Calculated properties

With r2SCAN meta-GGA, we obtain for Bi3AsO6 in P21/m a volume per atom of 17 Å³ per atom. Calculations on Al4C4Th in I4/m with r²SCAN+rVV10 yield a crystallographic density Dx of 5.74 g cm⁻³, a signed distance to the hull of all other phases (positive above) of -31 meV per atom and an E_coh per atom of 6.14 eV per atom. With r2SCAN meta-GGA, we obtain for AtBa8Bi8Cl39 in P2 a high-frequency dielectric constant ε∞ (r2SCAN) of 3.31. Calculations on C2KO6Sc in R-3 with HSE06 hybrid DFT yield a calculated band-gap energy of 5.8 eV. Calculations on Pd2AuSe6 in R-3 with r²SCAN+rVV10 yield a net magnetization of 0.0 Bohr magnetons per atom. Calculations on Ga19IrO40Sn5 in Cm with r²SCANh yield a calculated Eg (with SOC) of 1.56 eV, a crystallographic density Dx of 6.11 g cm⁻³ and a signed distance to the hull of all other phases (positive above) of 17 meV per atom. With a learned potential, on slabs that it relaxed and DFT didn't, we obtain for LaSi in Cmcm an area-weighted surface energy of the Wulff shape (MLIP-relaxed slabs, no DFT relaxation) of 1.06 J/m^2, a percentage area of the dominant form in the equilibrium habit, from slabs optimised with a machine-learned interatomic potential and not DFT of 46 %, a flatness of the Wulff construction from slabs optimized with a machine-learned interatomic potential and not with DFT of 1.08, an equilibrium morphology elongation (slabs optimised with an ML potential, not with DFT) of 1.24 and an ECS sphericity from MLFF-relaxed slabs without DFT relaxation of 0.91. Calculations on Al3FeNbSc in Cm with r2SCAN meta-GGA yield a B0 of 125 GPa.